r2SCAN+rVV10 predicts that As8Se9 in R-3m has a n(As 4s) per atom summed over filled states of 1.9, a mean energy of the filled arsenic 4s states measured from the Fermi level of -11.02 eV, a n(As 4p) per atom summed over filled states of 2.8, a n(Se 4p) per atom summed over filled states of 4.3 and a mean energy of the filled selenium 4p states measured from the Fermi level of -3.68 eV. r²SCAN gives Ba6Nb2O11 in P1 an average Bader charge of Ba of 1.56 e, an average Bader charge of Nb of 2.77 e and an average Bader charge of O of -1.35 e. r2SCAN+rVV10 predicts that Bi16Te3 in R-3m has a ⟨V_Bader⟩(Bi) of 34.6 Å3 and a ⟨V_Bader⟩(Te) of 38.7 Å3. r²SCAN predicts that Au4In2SnBi in Fmmm has a maximum ρλ over the transport axes of 10.9 ×10⁻¹⁶ Ω m². r²SCAN gives SnGe7 in P-43m a bulk-to-shear modulus ratio of 1.36, a compressional wave velocity of 4.91 km s⁻¹, a transverse speed of sound of 3.00 km s⁻¹, a Debye velocity of 3.31 km s⁻¹, a TD of 340 K and a minimum lattice thermal conductivity of 0.72 W/m·K. r2SCAN+rVV10 predicts that Ba2GaSbS5 in Cmc21 has a Ga–S nearest-neighbor distance of 2.24 Å, a Sb–S nearest-neighbor distance of 2.46 Å and a Ba–S nearest-neighbor distance of 3.11 Å. r²SCAN gives YNi2Si2 in I4/mmm a second-order elastic constant C11 of 256 GPa, a second-order elastic constant C12 of 71.2 GPa, a second-order elastic constant C13 of 105 GPa, a second-order elastic constant C33 of 241 GPa, a second-order elastic constant C44 of 91.4 GPa and a second-order elastic constant C66 of 59.4 GPa. r2SCAN + spin-orbit coupling predicts that RaPb2(CO3)2F2 in R-3m has a SOC-induced valence-band spin splitting of 0.00 meV, a spin-splitting parameter α of the valence band of 0.00 eV Å, an energy separation of the spin-split conduction bands of 0.00 meV and a conduction-band spin-splitting coefficient α of 0.00 eV Å.